- zinc-blende GaAs [F-43m], B on Ga's site next to O on As's site, charge 0, spin 1/2, about C3v symmetry: PBEsol on HSE06 geometries (remark: this charge is never the stable one) net spin on all the As atoms 0.22 electrons, net spin on all the B atoms 0.44 electrons, net spin on all the Ga atoms 0.30 electrons, net spin on all the O atoms 0.03 electrons
- elemental silicon (Si), As_Si–S_Si complex, spin-1/2 center with charge 0, near-Cs symmetry: PBEsol on HSE06 geometries (remark: the cell is far too small for this state) net spin on all the As atoms 0.01 electrons, net spin on all the S atoms 0.03 electrons, net spin on all the Si atoms 0.96 electrons